Computed values

crystal & symmetry & system & method & remark & result \\
\hline
amorphous In-Ga-Zn oxide (In:Ga:Zn = 2:1:2) & - & O atom (bonded to 3 In and 1 Ga; 3.07 Å from the defect) at interstitial H (charge -1; as a hydroxyl; nearest metals Zn at 2.5 Å, In at 2.6 Å, Ga at 2.6 Å, Zn at 2.6 Å and Zn at 2.7 Å) & HSE06 on r2SCAN geometries & such values missed their lab check; a learned potential made the glass; it may ionize in a larger cell; metals trap two of the electrons, and in HSE06 such forms are almost never as stable as charge +1 & C_Q(¹⁷O) -4.81 MHz \\
amorphous In$_{2}$O$_{3}$ (a-In$_{2}$O$_{3}$) & - & O atom (bonded to 3 In; 2.65 Å from the defect) at interstitial H (charge +1; as a hydroxyl; nearest metals In at 2.6 Å, In at 2.6 Å, In at 2.7 Å, In at 3.1 Å and In at 3.3 Å) & r2SCAN meta-GGA & such values missed their lab check; a learned potential made the glass & C_Q(¹⁷O) 4.96 MHz; asymmetry parameter η of the electric field gradient tensor 0.69 \\
θ-Al2O3 & C2/m & N on O's site next to a vacancy of Al, charge +3, at a 3-fold site of O, Cs symmetry, local vibrational mode: the 2nd highest of 2 & PBEsol at r2SCAN's lattice & its lab check passed, but had no case like this & harmonic frequency 1046 1/cm \\
amorphous InGaZnO4 of low density (5.53 g/cm³) & - & In atom (neighbours O at 2.09, 2.15, 2.18, 2.20, 2.25 and 2.26 Å; nearest metal Ga at 2.79 Å; 4.91 Å from the defect) at an O vacancy holding one H (charge 0; as H on metal; the missing O was bonded to 2 In and 1 Zn; nearest metals In at 1.9 Å, In at 2.3 Å, Zn at 2.4 Å, In at 3.2 Å and Zn at 3.3 Å) & r2SCAN meta-GGA & not checked against measurements; a learned potential made the glass; this method's Ga and In couplings were 30 to 70% too small in two measured radicals; the isotropic part lacks core polarization; this form is never the stable one in HSE06 & ¹¹⁵In Fermi contact hyperfine coupling 78.4 MHz; principal ¹¹⁵In hyperfine coupling constant of least magnitude 77.2 MHz; intermediate-magnitude principal value of the ¹¹⁵In hyperfine tensor 78.0 MHz; ¹¹⁵In hyperfine interaction along the principal axis of strongest coupling 80.0 MHz \\
one Ni atom on free-standing monolayer 1H-NbS2 with two S vacancies, one in each face and as close as they can be & - & - & rev-vdW-DF2 & not checked against measurements & penetration barrier through the sheet from the landing site 0.97 eV \\
gallium nitride & P6$_{3}$mc, No. 186 & intrinsic I$_{2}$ fault on the (0001) plane, 2% biaxial compressive strain in the plane & LDA on r2SCAN geometries & not checked against measurements & planar fault energy 38.4 mJ/m² \\
Si_ad on Rh(111) & - & - & rev-vdW-DF2 & - & net adsorbate charge (Bader partitioning of the electron density) 0.81 e; adsorption-induced work function shift Δφ for a surface area of 1.01 nm² per adsorbate -0.13 eV; ω$_{max}$ of the adsorbate (harmonic) 332 1/cm \\
Ru(0001), with a quarter layer of O in hcp hollows (2×2) & - & reaction Ru(dmbd)(CO)3 → C9H9O3Ru* + H* (dissociative adsorption; dmbd = 2,3-dimethylbutadiene), 1.01 nm² cell & r2SCAN+rVV10 & not checked against measurements & energy of adsorption before reaction, with negative values for bound states -3.73 eV; reaction energy with the separated reactants as the zero of energy, to the product -2.13 eV \\
free-standing ($\bar{1}$11) slab of monoclinic (P21/c) ZrO$_{2}$ with 8 cation layers & - & 4 O per face in a 44 Å² surface unit cell, each replaced with 2 F & r2SCAN+rVV10 & not checked against measurements & tensile surface stress along the 6.76 Å in-plane lattice vector (compression negative) -0.49 N/m; surface stress ⊥ 6.76 Å cell edge (+ tensile, − compressive) -1.41 N/m; abs. shear surface stress (along the 6.76 Å cell axis) 0.62 N/m \\
lone Bi adatom on a suspended h-BN sheet, one layer thick, with a tetravacancy of one N and its three neighbours, its 6 edge atoms replaced by O & - & at the transition state for crossing the sheet & r2SCAN+rVV10 & - & distortion energy of the sheet 0.25 eV \\
gaseous W(CO)4(SMe2) & - & name: tetracarbonyl(dimethyl sulfide)tungsten & ωB97M-V//ωB97X-D3(BJ) & - & W 5d contribution to the orbital from which the electron is removed in vertical ionisation 60 %; O 2p contribution to the orbital from which the electron is removed in vertical ionisation 21 %; C 2p contribution to the orbital from which the electron is removed in vertical ionisation 14 %; r.m.s. radius of the orbital that loses an electron on vertical ionisation 1.9 Å \\
gaseous MgCp2(C2H4) & - & - & PBE0-D3(BJ) & - & total dipole moment 0.11 D; HOMO eigenvalue -6.36 eV; calculated HOMO/LUMO gap, ΔE$_{H}$-L 6.08 eV; ZPE 576.1 kJ/mol; standard absolute molar entropy, 298 K 505 J/(mol K); harmonic frequency of the mode with the highest IR intensity 800 1/cm \\